DFT results

Q: What does BEEF-vdW give for Ga at the Sn position (Ga_Sn) in Sn₂Ag in I4/mmm (1 in 18)?
A: The DOS near EF (about ±0.4 eV) is 0.393 states/eV per atom.

Task: estimate the HSE06 hybrid DFT result for Si at the Mo position (Si_Mo) in Ga₂Mo₂C in P6₃/mmc (1 in 16).
Answer: DOS near EF (about ±0.4 eV) 0.323 states/eV per atom

Task: estimate the r2SCAN meta-GGA result for Pb at the Si position (Pb_Si) in Cu₆CaSi₂ in P4/mmm (1 in 8).
Answer: DOS near EF (about ±0.4 eV) 0.281 states/eV per atom

Task: estimate the HSE06 hybrid DFT result for a neutral missing Si atom (v_Si) (next to 3 Co, 4 Hf, 1 Si and 1 Zr) in Co₂ZrHf₂Si₃ in Cmcm (48-atom cell).
Answer: DOS near EF (about ±0.4 eV) 0.508 states/eV per atom

Q: What does DFT (PBEsol) give for neutral interstitial Sb (Sbᵢ) in AuBa₂Sb in P4/mmm (32-atom cell)?
A: The DOS near EF (about ±0.4 eV) is 0.441 states/eV per atom.

Q: What does SCAN+rVV10 give for Si at the In position (Si_In) in CsCl-type InRh (3.7% Si)?
A: The DOS near EF (about ±0.4 eV) is 0.503 states/eV per atom.

Task: estimate the BEEF-vdW result for Al₆Ni₃Co₂Rh in P4/mmm.
Answer: DOS near EF (about ±0.4 eV) 0.452 states/eV per atom, spin polarisation of the electronic states near the Fermi level 6.22 % and largest on-site spin moment 0.542 μ_B

Task: estimate the r2SCAN meta-GGA result for a neutral missing Mg atom (v_Mg) in SnSc₂Mg in P4/mmm (32-atom cell).
Answer: DOS near EF (about ±0.4 eV) 0.926 states/eV per atom

Task: estimate the DFT (PBEsol) result for Mg at the Ag position (Mg_Ag) (next to 6 Ag and 6 Co) in Ag₃Co₅ in P1 (1 in 12).
Answer: DOS near EF (about ±0.4 eV) 1.086 states/eV per atom, spin polarisation of the electronic states near the Fermi level -70.42 %, net spin magnetic moment per cell 33.09 μ_B and largest on-site spin moment 1.754 μ_B

Measurements on Ni (fcc, Fm-3m) find an ordered moment of 0.6 μB (for Ni, 0 K, neutron diffraction).
Task: estimate the DFT (PBEsol) result for hexagonal close-packed nickel.
Answer: DOS near EF (about ±0.4 eV) 1.658 states/eV per atom, spin polarisation of the electronic states near the Fermi level -68.91 % and largest on-site spin moment 0.634 μ_B

Task: estimate the rev-vdW-DF2 result for SrAg3Se3 in R-3.
Answer: DOS near EF (about ±0.4 eV) 0.664 states/eV per atom

Task: estimate the DFT (PBEsol) result for AuNiBa₂As₂ in P-6m2.
Answer: DOS near EF (about ±0.4 eV) 0.540 states/eV per atom

Task: estimate the r2SCAN meta-GGA result for Re at the Al position (Re_Al) in A15 AlV₃ (1 in 8).
Answer: DOS near EF (about ±0.4 eV) 1.272 states/eV per atom

Q: What does r2SCAN meta-GGA give for Bi substituting for Sm in SmTlS2 in R-3m (1 in 7) (remark: doubtful: the cells may be in different spin or electronic states, so their differences needn't come from the stated change)?
A: The DOS near EF (about ±0.4 eV) is 0.402 states/eV per atom, the spin polarisation of the electronic states near the Fermi level is 83.09 %, the net spin magnetic moment per cell is 30.18 μ_B and the largest on-site spin moment is 4.998 μ_B.

Q: What does vdW-DF3-opt2 give for Ni₁₂Pd₂Ge₇ in P-6?
A: The DOS near EF (about ±0.4 eV) is 0.437 states/eV per atom.

Q: What does DFT (PBEsol) give for a neutral Hf vacancy in Sc4HfN4 in R-3m (36-atom cell)?
A: The DOS near EF (about ±0.4 eV) is 0.273 states/eV per atom.